Computed values

Q: What does r2SCAN+rVV10 with HSE06 band edges give for pyrite-type RuSe₂(100) covered by tetragonal AgGaSe₂(101)?
A: The band offset VBM(AgGaSe₂) − VBM(RuSe₂) is 0.49 eV and the band offset CBM(AgGaSe₂) − CBM(RuSe₂) is 0.65 eV.